reduced-density amorphous InGaZnO4 (ρ = 5.53 g cm⁻³), O atom (bonded to 4 In; 3.52 Å from the defect) at interstitial H (charge -1; as a hydroxyl; nearest metals Ga at 2.4 Å, In at 2.6 Å, In at 2.7 Å, Ga at 2.7 Å and Ga at 2.9 Å) by DFT-r2SCAN (remark: not checked against measurements; a learned potential made the glass; metals trap two of the electrons, and in HSE06 such forms are almost never as stable as charge +1; without the cell's charged background, about 0.2 eV higher per unit of positive charge; with the core hole its sign may differ) → initial-state O 1s core-level shift (CLS) from the mean O binding energy in the defect-free film -0.17 eV, change in the atom's initial-state O 1s binding energy on introducing the defect -0.25 eV